MnRh₂Se₄ (manganese rhodium selenide) (space group Fd3̄m) | DFT-r2SCAN | electron density of states mass: 0.73 m_e | effective density of conduction states at 300 K: 1.6e+19 per cm³ | distance to the next conduction band of its spin: 0.16 eV | hole mass: 2.1 m_e | hole density of states mass: 6.7 m_e | effective density of valence states at 300 K: 4.3e+20 per cm³
C₈H₈Br₂CdN₂S₂ (space group P1̄) | r²SCAN+rVV10 | electron density of states mass: 4.3 m_e | effective density of conduction states at 300 K: 2.2e+20 per cm³ | distance to the next conduction band: 0.09 eV | hole mass: 6.3 m_e | hole density of states mass: 6.9 m_e | effective density of valence states at 300 K: 4.6e+20 per cm³
LaP3O9 (space group C2221) | DFT-r2SCAN | electron density of states mass: 16 m_e | effective density of conduction states at 300 K: 1.6e+21 per cm³ | distance to the next conduction band: 0.01 eV | hole mass: 3.6 m_e | hole density of states mass: 8.7 m_e | effective density of valence states at 300 K: 6.5e+20 per cm³
K₃Gd(BH₄)₆ (space group P2₁/c) | DFT-r2SCAN | electron density of states mass: 39 m_e | effective density of conduction states at 300 K: 6.1e+21 per cm³ | distance to the next conduction band of its spin: 0.00 eV | distance to the conduction bottom of the other spin: 1.05 eV | hole mass: 4.6 m_e | hole density of states mass: 2.9 m_e